Simulation summary

Task: estimate the r²SCAN result for LaAg10Zn2 [C2/m].
Answer: density 9.33 g/cm³, energy above competing phases 9 meV/atom, cohesive energy 2.85 eV/atom and states at Fermi level 0.39 per eV per atom

Q: What does PBEsol give for HfZrN2 [R-3m]?
A: The phonon-limited resistivity at 300 K along the best direction is 12.06 μΩ cm, the ratio of the highest to the lowest resistivity by direction is 1.18, the phonon-limited resistivity at 77 K by Ziman's formula is 1.29 μΩ cm, the rise of the phonon-limited resistivity with temperature at 300 K is 0.427 % per K, the Drude lifetime of the electrons at 300 K is 5.7 fs and the plasma energy in PBEsol is 8.23 eV.

Task: estimate the G0W0@r2SCAN, before the exciton result for Ba2ZnO3 [C2/c, monoclinic].
Answer: theoretical band gap by G0W0, before the exciton 4.87 eV

Task: estimate the HSE06 result for Sr3(BO3)As [P63/mmc].
Answer: theoretical least direct gap 3.03 eV

Q: What does r²SCAN give for NaGdPd2F8 [I422, tetragonal] (remark: the magnetic order is undecided)?
A: The net moment is 0.58 μB/atom.

Task: estimate the HSE06 result for SrAlO(BO3) [Cccm, orthorhombic].
Answer: theoretical band gap 6.29 eV

Q: What does r2SCAN with spin-orbit coupling give for Ge2SiAs3 [C2/m, monoclinic]?
A: The inversion energy by r2SCAN (negative if inverted) is 1.15 eV.

Task: estimate the r²SCAN result for Ra2Sn(001) surface [Pnma, orthorhombic].
Answer: surface energy 0.40 J/m2

Q: What does HSE06, on the structure from r2SCAN give for Gd3GaS6 [Cmc2_1, orthorhombic]?
A: The electronic permittivity is 5.74.

Q: What does r²SCAN give for K2Ta3Cl9 [C2/m, monoclinic]?
A: The static permittivity is 6.3.

Q: What does Meep, on r2SCAN give for Er3TlS [Pnma, orthorhombic]?
A: The wire-grid extinction ratio at 365 nm is 16.9 dB and the wire-grid transmittance at 365 nm is 64 %.

Task: estimate the r2SCAN+rVV10 result for the (120) surface of Cu2S3 [Fdd2] (remark: may be polar).
Answer: surface energy 0.48 J/m2

Q: What does HSEsol give for InAlTe3 [Cc, monoclinic]?
A: The theoretical least direct gap is 1.86 eV, the theoretical band gap with spin-orbit coupling is 1.41 eV, the density is 5.24 g/cm³ and the energy above competing phases is 1 meV/atom.

Task: estimate the r²SCAN result for D03 Ti3Nb.
Answer: shear modulus 28 GPa and Young's modulus 77 GPa

Q: What does HSE06 give for Ra2PrInSe5 [Cmc2_1, orthorhombic] (remark: without spin-orbit coupling)?
A: The assured complexity factor of the electrons in HSE06 is 1, the assured density-of-states mass of the electrons in HSE06 is 0.26 mₑ and the least vertical distance from the electrons' band to the next, near its edge, in HSE06, up to 5 eV is 0.67 eV.

Q: What does PBEsol, with the gap widened to HSE06's give for ordered Mg0.5Cd0.5Se [P-4m2, tetragonal]?
A: The electronic permittivity with the gap widened to HSE06's is 5.1 and the static permittivity with the gap widened to HSE06's is 8.0.

Task: estimate the perturbation theory (r2SCAN) result for Ag2Ga2TeS3 [C2, monoclinic] (temperature: 600, bands: hse06, carriers: holes, doping: 19).
Answer: electronic permittivity, as AMSET was given it 7.1

Task: estimate the r²SCAN result for the (10-11) surface of CaCoIO6 [P312] (no spin) (remark: may be polar).
Answer: surface energy 1.21 J/m2

Task: estimate the HSE06, on the structure from r2SCAN, of the electrons alone, at long wavelengths result for Zr11VO24 [P1].
Answer: birefringence 0.064 and refractive index 2.146

Task: estimate the Boltzmann equation in r2SCAN+rVV10, with S's mass set to 79 result for MgZnTeS [R3m, rhombohedral] (temperature: 300, grain: 20, mass of: S, mass: 79.0).
Answer: mean lattice thermal conductivity at 300 K by the Boltzmann equation in r2SCAN, with one element's mass changed 15.99 W/(m K), lattice thermal conductivity in its best direction at 300 K by the Boltzmann equation in r2SCAN, with one element's mass changed 17.61 W/(m K), lattice thermal conductivity in its worst direction at 300 K by the Boltzmann equation in r2SCAN, with one element's mass changed 12.76 W/(m K), ratio of the best direction's lattice thermal conductivity to the worst's at 300 K by the Boltzmann equation in r2SCAN, with one element's mass changed 1.38, mean lattice thermal conductivity with one isotope of each element at 300 K by the Boltzmann equation in r2SCAN, with one element's mass changed 16.67 W/(m K) and mean width of the phonons, as a share of their frequency, at 300 K by the Boltzmann equation in r2SCAN, with one element's mass changed 0.88 %

Q: What does r2SCAN+rVV10 give for Cu2GaAlTe4 [I-4, tetragonal]?
A: The shear modulus is 28 GPa and the Young's modulus is 72 GPa.

Task: estimate the HSE06, of the electrons alone, at long wavelengths result for MgTa2N4 [Cmcm].
Answer: birefringence 0.433 and refractive index 3.018

Q: What does r²SCAN give for the (102) surface of CaCo2P2 [I4/mmm]?
A: The surface energy is 1.29 J/m2.

Task: estimate the r²SCAN result for Cu2MgGeSeS3(010) surface [Cm, monoclinic].
Answer: surface energy 0.69 J/m2